Simulation summary

Ti₆CuTe₂, thin (101̄0)-oriented layer, thickness: approx. 12 Å, indexing: ordered cell, substitution: Hf for outermost Ti by DFT (r2SCAN) (remark: doubtful) => WF 3.60 eV
Hf₂TaIr(110) (space group No. 123), 9.2 Å thick by SCAN+rVV10 => WF 4.28 eV
Co₄Pt₄Ni(100) (space group No. 139), 7.9 Å thick by vdW-DF-C09 => WF 4.87 eV
La₂Ni₂Ga(100) (space group No. 15), 13.6 Å thick by HSE12 => WF 2.28 eV
SrRh₂As₂(110) (space group No. 14), 7.8 Å thick by hybrid DFT (HSE06) => WF 4.25 eV
Ti₂InN, thin (112̄0)-oriented layer, thickness: approx. 9 Å, indexing: ordered cell, substitution: Sc for outermost In by DFT (r2SCAN) (remark: doubtful) => WF 3.31 eV
Li₂UN₂(112̄0) (space group No. 164), 6.9 Å thick by mBEEF => WF 2.60 eV
YCu4Zn2 (space group I4/mmm), (100) surface, 15.9 Å film by N12 => WF 3.81 eV
LaRhPdSbAs, thin (100)-oriented layer, thickness: approx. 9 Å, indexing: ordered cell, substitution: Ni for outermost Rh by DFT-PBEsol => WF 4.07 eV
MnNiN2 (space group I-42d), (110) surface, 4.5 Å film by HSEsol => WF 5.00 eV
ordered Sn₀.₂₅Ge₀.₇₅(112̄0) (space group No. 148), 5.2 Å thick by hybrid DFT (HSE06) => WF 4.65 eV
WRh₃(100) (space group No. 59), 6.5 Å thick by DFT (r2SCAN) => WF 5.15 eV
Rb₂TcBr₂I₄(001) (space group No. 12), 12.6 Å thick by hybrid DFT (HSE06) (remark: doubtful: a label or description may not fit the structure that was computed) => WF 5.67 eV
CoMoP₂(101̄0) (space group No. 194), 14.2 Å thick by WC => WF 4.99 eV
Ta₂PtPd₄(001) (space group No. 12), 12.6 Å thick by DFT (LDA) => WF 4.69 eV
Mn₂Zn₅(100) (space group No. 15), 11.7 Å thick by DFT (r2SCAN) (remark: not the ground state) => WF 4.32 eV